formula  case  method  remark  result
α-quartz SiO2(10-10) with 7.6 vicinal silanols per nm²  etch step (*O)Si(OH)3 + H2O(g) + H2O(g) → *OH + H2O(g) + Si(OH)4(g) (H2O breaking the last Si-O back bond, with a second H2O as the proton's relay; once the site has reacted with 2 H2O), 1.31 nm² cell  rev-vdW-DF2//r²SCAN+rVV10  not checked against measurements; a better way to the gas may need less; other bonds change too  ΔE for desorbing both volatile reaction products 1.75 eV
hydroxylated monoclinic HfO2(001), with 7.6 bridging OH per nm²  etch step *Hf + *OH + HF(g) + HF(g) → *Hf-F + HF(g) + H2O(g) (HF turning OH into H2O, with a second HF as the proton's relay), 1.06 nm² cell  r²SCAN+rVV10  not checked against measurements; a better way to the gas may need less  energy change on desorption of both gaseous products 2.05 eV
m-ZrO2(001) with a bridging OH density of 7.5 nm⁻²  etch step *Zr + *OH + HF(g) + H2O(g) → *Zr-F + H2O(g) + H2O(g) (HF turning OH into H2O, with H2O as the proton's relay), supercell cross-section 1.07 nm²  rev-vdW-DF2//r²SCAN+rVV10  not checked against measurements; a better way to the gas may need less  ΔE for desorbing both volatile reaction products 1.26 eV